scalar-relativistic r2SCAN predicts that a neutral Fe atom interacting with a neutral Ta atom in vacuum (spin-polarized (unrestricted), lowest state found) (remark: spin-contaminated, so the true ground state's may differ) has a net number of unpaired spins at a separation of 1.8 Å of 1.
scalar-relativistic Hartree-Fock gives a neutral Ne atom interacting with a neutral Hg atom in vacuum (spin-polarized (unrestricted), lowest state found) (remark: unlike r2SCAN's) a net number of unpaired spins at a separation of 1.2 Å of 2.